Mo(C6H6)2* dissociation into Mo(C6H6)* and C6H6* on O-precovered Mo(110) (11.4 O/nm²), 1.75 nm² cell; optB88-vdW//rev-vdW-DF2 (remark: the same calculation in rev-vdW-DF2 missed its lab check on clean surfaces' barriers; the layer has a lower arrangement that the search missed; the path may rise further; only an estimate, as no saddle converged); ETS − E(gas-phase reactant) -1.46 eV
reaction Rh(EtCp)(cod)* → Rh(cod)* + (EtCp)* on Rh(111) precovered with 5.7 CO per nm², 1.57 nm² cell, cod: 1,5-cyclooctadiene; rev-vdW-DF2 (remark: this method missed its lab check on clean surfaces' barriers; any barrier to entering the layer is left out; the saddle is mainly another motion than the bond's breaking); ETS − E(gas-phase reactant) -2.28 eV
the reaction CH3CH(CH3)OH* → CH3C(CH3)OH* + H* on Ru(0001) precovered with 2.9 tmm per nm², 1.02 nm² cell, tmm: trimethylenemethane; RPBE//rev-vdW-DF2; ETS − E(gas-phase reactant) 3.11 eV
dissociation of adsorbed CH3CH2I into adsorbed CH2CH2I and H on CH2CHCH2-precovered Ir(111) (2.9 CH2CHCH2 per nm²), 1.03 nm² cell; r²SCAN+rVV10//rev-vdW-DF2 (remark: the same calculation in rev-vdW-DF2 missed its lab check on clean surfaces' barriers; the layer rearranges into a higher form than its reference, and a lower one may exist; any barrier to entering the layer is left out; further bonds break past the saddle); ETS − E(gas-phase reactant) -0.62 eV
dissociation of adsorbed SiI4 into adsorbed SiI3 and I on Ni/Si-terminated NiSi(010) (b < a < c setting); r²SCAN+rVV10//rev-vdW-DF2 (remark: the same calculation in rev-vdW-DF2 missed its lab check; it probably has a faster way to split; an earlier saddle may be higher; a reactant or product has no intact minimum); ETS − E(gas-phase reactant) -2.88 eV
WOF4(ads) → WOF3(ads) + F(ads) on WSi2(112) (tetragonal, Si termination, H precoverage 7.2 nm⁻²), 1.24 nm² cell; rev-vdW-DF2 (remark: this method missed its lab check on clean surfaces' barriers; the barrier may be too high, as the path starts above the reactants' lowest state; the layer rearranges into a higher form than its reference, and a lower one may exist; any barrier to entering the layer is left out); ETS − E(gas-phase reactant) 0.17 eV
reaction SiH3N(CH3)2* → SiH2N(CH3)2* + H* on Si-terminated C54-TiSi2(111) precovered with 3.9 (Cp) per nm², 1.82 nm² cell; rev-vdW-DF2 (remark: this method missed its lab check on clean surfaces' barriers; the layer has a lower arrangement that the search missed; getting through the layer probably has a higher barrier); ETS − E(gas-phase reactant) 0.19 eV
Co(CH2CHCH2)(CO)3* → Co(CH2CHCH2)(CO)2* + CO* on the (100) face of CoSi, Co/Si-terminated, with 2.6 CH2CHCH2 nm⁻² preadsorbed, 1.56 nm² cell; optB88-vdW//rev-vdW-DF2 (remark: the same calculation in rev-vdW-DF2 missed its lab check on clean surfaces' barriers; the barrier may be too high, as the path starts above the reactants' lowest state; any barrier to entering the layer is left out); ETS − E(gas-phase reactant) -0.66 eV